[HSE06] CH2ClHgN5 (P21/c): calculated bandgap = 3.96 eV